Compound; Case; Functional; Remark; ΔE_vac (P+ surface minus P− surface) [eV]
slab model of the orthorhombic Pca21 Hf0.5Zr0.5O2 (111) surface (free-standing, 2 cation layers); spontaneous polarization along c, Hf/Zr/Hf/Zr plane sequence, 4 H2O/45 Å² adsorbed on each face, 1 H⁺/45 Å² shifted from the + face to the − face; r²SCAN on r²SCAN+rVV10 geometries; "not checked against measurements; some molecules are loosely bound and turn easily; sensitive to the arrangement of H"; 0.77